{"compound": "W2Co3Cu", "space_group": "R-3m", "system": "on the lattice of Nb2Co3Cu", "method": "DFT (PBEsol)", "net magnetization [μ_B/atom]": 0.29}
{"compound": "Al3CuFe2", "space_group": "P4/mmm, tetragonal", "system": "+1.5% uniaxial strain along [110], other dimensions held", "method": "WC", "net magnetization [μ_B/atom]": 0.03}